Calculated properties

Q: What does HSE06 give for TiNiGa (space group I4mm)?
A: The computed band gap is 0.00 eV.

Q: What does HSEsol+SOC give for trigonal InAuNiSn (space group P3m1)?
A: The computed band gap is 0.00 eV.

Task: estimate the LDA result for stannite Cu₂ZnGeTe₄ (under uniaxial strain of -4.5% in the [110] direction, other dimensions fixed).
Answer: computed band gap 0.00 eV

Task: estimate the HSE06 result for orthorhombic Zr₃Mn₃Co₃Si₂Ge (space group Imm2).
Answer: computed band gap 1.39 eV

Task: estimate the evGW0@r²SCAN result for rhombohedral Na₃PS₃ (space group R3m).
Answer: computed band gap 4.35 eV

Task: estimate the LDA result for orthorhombic Al₂AsSb (space group Pmm2).
Answer: computed band gap 0.66 eV

Q: What does r2SCAN give for monoclinic Cu₂CdGeSSe₃ (space group Cm)?
A: The computed band gap is 0.30 eV.

Q: What does HISS give for cubic NiAlGe (space group F4̄3m)?
A: The computed band gap is 0.00 eV.

Task: estimate the HSE06 result for Mg5ZnO6 (space group P4/mmm).
Answer: computed band gap 4.70 eV

Q: What does HSE06 give for cubic NaAu₃HfTe₄ (space group P4̄3m)?
A: The computed band gap is 1.35 eV.

Task: estimate the optB88-vdW result for rhombohedral In₂Ga₂S₃Se (space group R3m) (biaxial ε∥ = +2%, (0001) plane).
Answer: computed band gap 0.22 eV

Task: estimate the optPBE-vdW result for GaBP2 (space group P-4m2).
Answer: computed band gap 0.52 eV

Task: estimate the HSE06 result for Te2O2I7Br (space group P1).
Answer: computed band gap 2.11 eV

Task: estimate the r2SCAN result for monoclinic GaAl₃PNAs₂ (space group Cm).
Answer: computed band gap 0.18 eV

Experimentally, Si0.5Ge0.5 (alloy, amorphous) has an optical gap of 1.45 eV (film, hydrogenated a-Si,Ge:H, about 50 at.% Ge, glow discharge, Tauc plot).
Task: estimate the M06-SX result for hexagonal SiGe (space group P6̄m2) (1.5 GPa).
Answer: computed band gap 0.81 eV

Task: estimate the TASK result for monoclinic Cd₂Si₂P₃Sb (space group C2).
Answer: computed band gap 1.64 eV